DFT results

Calculations on HfO2 [P42/nmc] with SCAN yield a calculated electronic band gap of 5.3 eV. When HfO2 (monoclinic, P21/c) is measured, the band gap is 5.8 eV.
Calculations on SmCo2Al3 [P6/mmm] (+1% biaxial strain in the (0001) plane) with WC yield a calculated electronic band gap of 0.0 eV.